Computed values

[r2SCAN meta-GGA] Na2CdSiO4 (space group No. 82): mean Bader charge (Na) = 0.88 e, mean Bader charge (Cd) = 1.24 e, mean Bader charge (Si) = 3.29 e, mean Bader charge (O) = -1.57 e
[r2SCAN meta-GGA] Sc2Pd3Si5 (space group No. 72): mean Bader charge (Sc) = 1.62 e, mean Bader charge (Pd) = -1.34 e, mean Bader charge (Si) = 0.16 e
[r2SCAN meta-GGA] LaScAg2 (space group No. 123): mean Bader charge (La) = 1.16 e, mean Bader charge (Sc) = 1.55 e, mean Bader charge (Ag) = -1.35 e
[r2SCAN meta-GGA] LaScRu (space group No. 129): mean Bader charge (La) = 0.96 e, mean Bader charge (Sc) = 1.36 e, mean Bader charge (Ru) = -2.31 e